With r2SCAN with spin–orbit coupling, we obtain for Zr2O9As2 (Cmce, orthorhombic) an energy separation of the spin-split valence bands of 0.00 meV, a coefficient α of the SOC-induced valence-band spin splitting of 0.00 eV Å, a spin-orbit-induced spin splitting in the conduction band of 0.00 meV and a conduction-band spin-splitting coefficient α of 0.00 eV Å.
Calculations on Lu2ZnO4 (C2/m) with r2SCAN yield a K/G of 2.15, a longitudinal speed of sound of 5.11 km s⁻¹, a transverse wave speed cT of 2.73 km s⁻¹, a Debye velocity of 3.05 km s⁻¹, a Debye temp. of 384 K and a minimum lattice thermal conductivity of 1.0 W/m·K.
With r2SCAN+rVV10, we obtain for YLa6Te8 (Fm-3m, cubic) an ε2^inter(0.5 eV) of 7.7, an ε2^inter(0.75 eV) of 5.9, an ε2^inter(1 eV) of 2.1, an ε2^inter(1.25 eV) of 1.6, an ε2^inter(1.5 eV) of 2.4 and an ε2^inter(2 eV) of 2.7.
With r2SCAN, we obtain for ZrSc2As (Cmcm, orthorhombic) a mean atomic volume of 21.0 Å^3/atom.
Calculations on AlIr3Ca2Si4 (P-4m2, tetragonal) with r2SCAN yield an ε1 at 633 nm of -9.7 and an imaginary part of the dielectric function at 633 nm of 13.
Calculations on AuAgLa2 (P21/m, monoclinic) with r2SCAN yield a mean Bader atomic volume of lanthanum of 25.3 Å^3, a mean Bader atomic volume of silver of 30.1 Å^3 and a mean Bader atomic volume of gold of 31.9 Å^3.
With r2SCAN, we obtain for ZnAuCoNb (P4mm, tetragonal) a magnetic moment per atom of 0.00 μ_B/atom.
With r2SCAN, we obtain for monazite-type lanthanum arsenate a b-axis hole effective mass of 2.0 m_e, an effective mass of holes at 6° to the a-axis of 7.6 m_e and a mh* (6° from c*) of 8.1 m_e.
Calculations on Al6Pd4Ca (P-6m2, hexagonal) with r2SCAN yield a Pd 4d electron count per atom (filled states) of 9.4, a mean energy of the filled palladium 4d states measured from the Fermi level of -3.96 eV, an Al 3p electron count per atom (filled states) of 2.2 and a mean energy of the filled aluminum 3p states measured from the Fermi level of -3.55 eV.
Calculations on Np2NaK3O6 (C2/c, monoclinic) with r2SCAN yield a magnetic moment per atom of 0.00 μ_B/atom.
Calculations on CeSe4Br6 (P-1, triclinic) with HSE06 yield a calculated minimum direct energy gap of 1.54 eV and a calculated fundamental gap including spin–orbit effects of 1.43 eV.
Calculations on Sn3In2Ca3 (Cmcm, orthorhombic) with r2SCAN yield a ΔHf of -0.55 eV/atom.
Calculations on Ti2NiS4 (Cm, monoclinic) with r2SCAN yield a R(450 nm) of 42 %, a R(550 nm) of 39 %, a R(633 nm) of 41 % and a R(650 nm) of 41 %.
Calculations on CuNi2Y2 (Immm, orthorhombic) with r2SCAN yield a position of the reflectivity dip of 660 nm and a reflectance at the local minimum of the reflection spectrum of 53 %.
Calculations on Pt8V (I4/mmm, tetragonal) with r2SCAN yield a ΔHf of -0.29 eV/atom.
Calculations on Ag2CaSbS4 (I-4m2, tetragonal) with r2SCAN yield a bare Drude plasma energy of 3.41 eV, a lowest principal unscreened plasma frequency of 1.86 eV, a first (lowest) plasmon energy of 17.00 eV, an αs (opaque sample) of 60 %, a visible light transmittance of a 10 nm film of 59 % and a spectral width of the indefinite-permittivity range of 0.01 eV.
Calculations on ZrNp2Rb2S6 (C2/m, monoclinic) with r2SCAN+rVV10 yield an absolute local spin moment on Np including SOC of 3.44 μB and a total spin moment (SOC included) of 7.74 μB per formula unit.
With r2SCAN+U, we obtain for Mn5MgO8 (I-4m2, tetragonal) an electric field gradient Vzz at Mg of -0.56 ×10²¹ V/m², an electric field gradient asymmetry η at the magnesium nucleus of 0.23, an absolute value of the nuclear quadrupole coupling constant of magnesium of 2.68 MHz and a highest zero-field quadrupole resonance frequency of the Mg nuclei of 0.796 MHz.
Calculations on Nb2CeCaO8 (I-4, tetragonal) with r2SCAN shifted to the HSE06 gap yield a direct optical absorption onset E_onset at 1 μm⁻¹ of 3.26 eV, a calculated absorption onset energy minus bandgap of 0.04 eV, a direct optical absorption onset E_onset at 10 μm⁻¹ of 3.36 eV, an α at 589 nm (direct transitions only) of 0.00 per μm and an ideal solar cell efficiency for a 0.5 μm thick absorber with direct absorption only of 2.5 %.
With r2SCAN, we obtain for BaIn5 (Cmmm) a spectral width of the indefinite-permittivity range of 0.00 eV and a mean imaginary part of the interband dielectric function from 800 to 2500 nm of 62.
Calculations on K2YGaBr6 (R3) with r2SCAN+rVV10 yield an energy above the convex hull of 78 meV atom⁻¹, an atomisation energy per atom of 3.55 eV/atom and a ρ of 3.39 g/cm^3.
With r2SCAN, we obtain for NiCoSi4 (P4/mmm, tetragonal) a K0 of 189 GPa.
Calculations on Sr2Pd6SiB (R-3m) with r2SCAN yield an electric field gradient Vzz at Sr of 0.32 ×10²¹ V/m², an electric field gradient asymmetry η at the strontium nucleus of 0.00, an absolute value of the nuclear quadrupole coupling constant of strontium of 2.33 MHz, a highest zero-field quadrupole resonance frequency of the Sr nuclei of 0.388 MHz, an electric field gradient Vzz at Pd of -7.96 ×10²¹ V/m² and an electric field gradient asymmetry η at the palladium nucleus of 0.22.
With r2SCAN with spin–orbit coupling, we obtain for Pb2SrBr6 (R-3m, rhombohedral) an energy separation of the spin-split valence bands of 0.00 meV, a coefficient α of the SOC-induced valence-band spin splitting of 0.00 eV Å, a spin-orbit-induced spin splitting in the conduction band of 0.00 meV and a conduction-band spin-splitting coefficient α of 0.00 eV Å.
Calculations on Ga6Cu4Ca (P-6m2, hexagonal) with r2SCAN yield a Ca 3d partial density of states at the Fermi level per eV per Ca atom of 0.27, a Cu 3d partial density of states at the Fermi level per eV per Cu atom of 0.081, a Ga 4s partial density of states at the Fermi level per eV per Ga atom of 0.089 and a Ga 4p partial density of states at the Fermi level per eV per Ga atom of 0.29.
With r2SCAN, we obtain for Ir7Pt (Fm-3m) an absorption cross section per unit volume of a small sphere in water from 400 to 700 nm of 7.3 μm²/μm³ and an absorption cross section per unit volume of a small sphere in water from 700 to 1350 nm of 1.8 μm²/μm³.
Calculations on Zn2Ru4HfGe (P4/mmm, tetragonal) with r2SCAN yield a Hf 5d electron count per atom (filled states) of 3.0, a mean energy of the filled hafnium 5d states measured from the Fermi level of -2.59 eV, a Ru 4d electron count per atom (filled states) of 7.6, a mean energy of the filled ruthenium 4d states measured from the Fermi level of -2.09 eV, a Zn 3d electron count per atom (filled states) of 9.9 and a mean energy of the filled zinc 3d states measured from the Fermi level of -6.97 eV.
With r2SCAN, we obtain for L12 SnPt3 (Pm-3m, cubic) an absorption cross section per unit volume of a small sphere in water from 400 to 700 nm of 9.5 μm²/μm³ and an absorption cross section per unit volume of a small sphere in water from 700 to 1350 nm of 1.9 μm²/μm³.
With r2SCAN, we obtain for Sc4Y2Ge3O2 (I4/mmm, tetragonal) a CIE L* of 70, a CIE a* of 0.00, a CIELAB b* of 0.00 and a C* (CIELAB color) of 0.00.
With r2SCAN, we obtain for Cu3Ni2Hf2 (C2/m, monoclinic) a Hf 5d partial density of states at the Fermi level per eV per Hf atom of 0.93, a Ni 3d partial density of states at the Fermi level per eV per Ni atom of 0.43 and a Cu 3d partial density of states at the Fermi level per eV per Cu atom of 0.15.
With HSE06, we obtain for Co6(P3O10)(P2O7)2 (P21/m) a largest magnitude of the magnetisation integrated over one Co-centred atomic sphere of 2.84 μB.
Calculations on Cs2RbSb2Cl9 (P-3m1) with r2SCAN+rVV10 yield an elastic shear modulus of 8.2 GPa, an elastic modulus of 20.9 GPa, a transverse contraction ratio of 0.28, a ρ of 3.42 g/cm^3, a bulk modulus of elasticity of 15.7 GPa and a universal elastic anisotropy index of 0.07.